First-principles data

| Crystal | System | Functional | Remark | Lowest segregation energy, referenced to a substitutional site in bulk Al₃Sc (negative values favour segregation) [eV] |
|---|---|---|---|---|
| W substituting for Al at the Σ5 (310)[001] symmetric tilt grain boundary in L12 Al3Sc | one solute atom per 1.06 nm² | RPBE | not checked against measurements | -1.32 |